Computed values

Crystal & Space group & Functional & Result \\
\hline
orthorhombic Al1 Mo1 O4 & #65 & DFT-PBEsol & K0 244 GPa \\
Zn3NF3 & Pm-3m & PET-MAD-S 1.6 (machine-learned potential) & volume 11 Å³/atom \\